First-principles data

r2SCAN+rVV10 predicts that monoclinic Sn4SeS3 (Pm) has a nearest neighbours (Sn–S) of 2.62 Å and a nearest neighbours (Sn–Se) of 2.75 Å.

r2SCAN meta-GGA predicts that trigonal Ca3Al3SbSi2O14 (P321) (calculated at 300 K) has a cubic forces at classical thermal displacements percent of harmonic of 14, a four phonon percent of heat carrying phonons scattering of 21 and a tunnelling percent of conductivity of 40.

r2SCAN meta-GGA predicts that Ti7NbN8 (Fm-3m) has a mean on site force constant (Ti) of 177 N/m, a mean on site force constant (Nb) of 238 N/m and a mean on site force constant (N) of 234 N/m.

r2SCAN and r2SCAN+rVV10 gives monoclinic Sb3O2F5 (P2/c) (remark: has imaginary modes) a highest polar longitudinal frequency of 704 cm-1.